Calculated properties

r²SCAN gives AlVMoO7 (Pnma) a hydrostatic bulk modulus of 84.4 GPa. r²SCAN predicts that Cr2Mo2V5 (P-1) has a hydrostatic bulk modulus of 129 GPa. r²SCAN predicts that Cu2InMgS4 (I-42m) has a hydrostatic bulk modulus of 70.1 GPa. r²SCAN predicts that CuLaS2SeSn (Cmcm) has a hydrostatic bulk modulus of 45.1 GPa. r²SCAN predicts that Hf5Sc3 (Pmm2) has a hydrostatic bulk modulus of 85.9 GPa. r²SCAN predicts that Fe2CoZnN (P4/mmm) has a hydrostatic bulk modulus of 190 GPa. r²SCAN+rVV10 predicts that Al2Mg2Se5 (P-3m1) has a hydrostatic bulk modulus of 37.5 GPa. r²SCAN predicts that CoBe5 (F-43m) has a hydrostatic bulk modulus of 153 GPa. r²SCAN predicts that CrO12W3 (P1) has a hydrostatic bulk modulus of 36.6 GPa. r²SCAN gives CaBi2(O2)(PO4)2 (Fdd2) a hydrostatic bulk modulus of 77.8 GPa. r²SCAN predicts that Pd3Yb (Pm-3m) has a hydrostatic bulk modulus of 132 GPa. r²SCAN gives La3SiO2N3 (Fmm2) a hydrostatic bulk modulus of 143 GPa. r²SCAN+rVV10 predicts that Bi2FeLa4 (I4/mmm) has a hydrostatic bulk modulus of 54.6 GPa. r²SCAN+rVV10 predicts that C10H24BrN2NaO5 (C2) has a hydrostatic bulk modulus of 19.4 GPa. r²SCAN gives CoPt5 (C2/m) a hydrostatic bulk modulus of 243 GPa. r²SCAN gives Ir4SnY5 (P4/mmm) a hydrostatic bulk modulus of 106 GPa. r²SCAN predicts that MoRh4V3 (Pmma) has a hydrostatic bulk modulus of 235 GPa. r²SCAN gives Au2B2SSe3 (C2) a hydrostatic bulk modulus of 89.6 GPa. r²SCAN gives PtRh3Sr2 (R-3m) a hydrostatic bulk modulus of 121 GPa. r²SCAN+rVV10 gives C10H8AgN3O2 (P2/c) a hydrostatic bulk modulus of 14.0 GPa. r²SCAN predicts that La2MgO12Sr2Ti3 (P1) has a hydrostatic bulk modulus of 157 GPa. r²SCAN gives CaGe2O7Zr (C2) a hydrostatic bulk modulus of 125 GPa. r²SCAN gives LiO7P2Sc (P21) a hydrostatic bulk modulus of 50.2 GPa. r²SCAN predicts that In5S12Tb3 (P21/m) has a hydrostatic bulk modulus of 63.2 GPa. r²SCAN gives AuBiOS (P21) a hydrostatic bulk modulus of 22.2 GPa. r²SCAN predicts that CaO3S (P21/c) has a hydrostatic bulk modulus of 65.3 GPa. r²SCAN+rVV10 gives As2Sn3Te6 (R-3m) a hydrostatic bulk modulus of 39.8 GPa. r²SCAN gives RhTi4S8 (C2/m) a hydrostatic bulk modulus of 76.1 GPa. r²SCAN predicts that As4Be2GeSn (I-4) has a hydrostatic bulk modulus of 71.9 GPa. r²SCAN gives CrGaRhTi (F-43m) a hydrostatic bulk modulus of 138 GPa. r²SCAN+rVV10 predicts that C12H18Cl2N2O2 (P-1) has a hydrostatic bulk modulus of 13.5 GPa. r²SCAN gives Y5Mg24 (I-43m) a hydrostatic bulk modulus of 41.2 GPa.